Simulation summary

Task: estimate the r²SCAN result for Na2ThOs4Si2P2 (P4/nmm).
Answer: E_f -0.60 eV atom⁻¹

Task: estimate the r²SCAN result for Li4MgZn2S5 (P-4m2).
Answer: energy relative to the most stable decomposition products 24 meV/atom

Task: estimate the HSE06 result for CuTcO4 (P-1).
Answer: calculated energy gap 0.44 eV

Task: estimate the r²SCAN result for a (20-1) slab of Ba24IrO(BO2)(BO3)7P7 (Cm) (remark: may be polar).
Answer: γ_surf 0.61 J/m^2

Q: What does the study of doping limits (r2SCAN, against HSE06's band edges) give for Mg4CdO5 (I4/m)?
A: The EF − EV at the p-type doping limit is 0.27 eV and the n-type doping limit below the CBM is 1.13 eV.

Task: estimate the r2SCAN+D4 result for the bismuth platinum gold telluride Bi2Pt2AuTe4 (Pbca).
Answer: compression modulus 85 GPa

Q: What does HSE06 give for NaAgGa2O4 (P21)?
A: The calculated energy gap is 2.59 eV.

Q: What does r2SCAN+rVV10 give for a (110) slab of Ge2Ta2O7 (Cmc21)?
A: The ionization potential (IP) is 6.40 eV.

Q: What does r²SCAN give for a (110) slab of Rb31SrLaTi7O32 (P1)?
A: The γ_surf is 0.35 J/m^2.

Q: What does r²SCAN give for the titanium mercury thallium carbide Ti4Hg2TlC3 (R3m)?
A: The E_f is -0.65 eV atom⁻¹.

Task: estimate the r²SCAN result for Ti4MoN5 (I4/m).
Answer: shear modulus 173 GPa and Young's modulus 437 GPa

Task: estimate the the study of a defect (r2SCAN, against HSE06's band edges) result for H in an interstitial position (H_i) in calcium tin oxide Ca3SnO (P63/mmc).
Answer: defect formation energy for a midgap Fermi level, minimized over the allowed atomic chemical potentials 0.59 eV